First-principles data

K2NaBF6 (Fm-3m) / DFT (r2SCAN) / density: 3.18 g/cm³ / energy above competing phases: 279 meV/atom / cohesive energy: 4.27 eV/atom
Sc3BeAl3Si2 (P-62m) / DFT (r2SCAN) / density: 3.15 g/cm³ / energy above competing phases: 20 meV/atom / cohesive energy: 4.59 eV/atom / states at Fermi level: 0.42 per eV per atom